Calculations on interstitial H (H_i) diffusion in 4H-carborundum [No. 186] (path: the lowest for long-range travel within one plane, charge -1) with PBEsol (remark: a rival form or path lies close; not checked against measurements) yield a lowest principal component of the activation elastic dipole tensor, transition state minus the orientation average of the ground state (positive if the crystal expands) of 0.3 eV, a second-largest eigenvalue of the migration dipole tensor P_sad − ⟨P_gs⟩, ground state averaged over its orientations, positive sign for dilation of 4.0 eV and a max. principal value of the migration dipole tensor, transition state minus orientational average of the ground state (> 0 for expansion) of 4.6 eV.